Calculated properties

formula & case & functional & remark & ¹⁷O NMR quadrupolar coupling parameter C_Q [MHz] \\
\hline
indium zinc oxide (amorphous, 2 In per 1 Zn) & O atom (bonded to 4 In; 3.71 Å from the defect) at an O vacancy holding two H (charge +2; as one H on metal and a hydroxyl; the missing O was bonded to 2 In and 2 Zn; nearest metals Zn at 2.2 Å, In at 2.2 Å, Zn at 2.3 Å, In at 2.6 Å and In at 2.9 Å) & HSE06 on r2SCAN geometries & such values missed their lab check; a learned potential made the glass; includes a lasting rearrangement of the glass & 2.37 \\
amorphous indium gallium zinc oxide with an atomic ratio of In:Ga:Zn = 10:1:1 & O atom (bonded to 3 In and 1 Zn at 1.89 to 2.25 Å), defect-free, quenched sample 6 & LAK on r2SCAN geometries & such values missed their lab check; a learned potential made the glass & -1.27 \\
amorphous In-Ga-Zn oxide (In:Ga:Zn = 1:4:1) & O atom (bonded to 1 In, 1 Ga and 2 Zn; 3.32 Å from the defect) at an O vacancy holding one H (charge -1; as H on metal; the missing O was bonded to 2 Ga; nearest metals Ga at 1.9 Å, Ga at 2.3 Å, Zn at 2.6 Å, Ga at 2.9 Å and Zn at 3.0 Å) & LAK on r2SCAN geometries & such values missed their lab check; a learned potential made the glass; metals trap two of the electrons, and in HSE06 such forms are almost never as stable as charge +1; the sign means little, as η is near 1 & 2.12 \\
gallium zinc oxide (amorphous, 1 Ga per 5 Zn) & O atom (bonded to 1 Ga and 3 Zn; 3.32 Å from the defect) at interstitial H (charge +1; as a hydroxyl; nearest metals Ga at 2.4 Å, Zn at 2.4 Å, Zn at 2.5 Å, Ga at 2.6 Å and Zn at 2.7 Å) & LAK on r2SCAN geometries & such values missed their lab check; a learned potential made the glass & 3.58 \\